Calculated properties

BaPb2F6 in P3, #143 / PBE0 / calculated Eg (direct): 6.08 eV / calculated band gap in the presence of spin-orbit coupling: 5.54 eV / crystallographic density Dx: 7.34 g/cm³ / signed distance to the hull of all other phases (positive above): 42 meV atom⁻¹